Simulation summary

La12Sc7Ga12SbO48 (R-3), element: O by HSE06, with a core hole → spread of O 1s binding energies across sites (HSE06) 0.19 eV
Ba8Al16O31 (P1), element: O by HSE06, with a core hole → spread of O 1s binding energies across sites (HSE06) 0.57 eV
La16Al15SbO48 (R3), element: O by HSE06, with a core hole → spread of O 1s binding energies across sites (HSE06) 0.90 eV